Calculated properties

Q: What does r2SCAN meta-GGA give for alpha-manganese bismuthide?
A: The magnetic moment per atom is 2.0 μB/atom.
Experimentally, it has a saturation moment per atom of 1.92 μB (NiAs type, low-temperature phase).